Calculated properties

formula	space group	system	theory	result
AuGeP	No. 156	-	optB86b-vdW	formation energy 0.07 eV/atom
3R-MoS2	No. 160	-1% uniaxial strain along [1-100]	rVV10	lowest optical phonon at the zone centre (negative if imaginary) 270.0 cm⁻¹
InY2RbS4	No. 187	-1% biaxial strain in the (11-20) plane	optB88-vdW	calculated smallest direct gap 2.299 eV
Ni3Sb	No. 139	-	DFT-r2SCAN	resistivity at 300 K 13.5 μΩ cm